Calculated properties

SrFeScO4 (C2/m)
functional: r2SCAN+U
largest atomic moment: 3.88 μB
magnetisation: 0.00 T
lead of parallel spins over the best other order: -62 meV per magnetic atom

sodium nickel fluoride (NaNiF4) (P21/c)
functional: r2SCAN+rVV10
volume: 11.6 Å³ per atom